Calculations on As on Al's site near the interface of Al2O3 on cation-terminated In0.5Ga0.5As(001) (2.1 Å into the amorphous Al2O3 from interface 1, the upper cation-terminated (001) face of In0.5Ga0.5As against Al2O3, at a site bonded to 6 O) with HISS (remark: one site in one model; one charge is only metastable; includes a wider rearrangement of the stack; not converged with the cell's size; the same calculation in HSE06 missed its lab check) yield a transition level above valence band of In0.5Ga0.5As (+1/0) of -0.94 eV.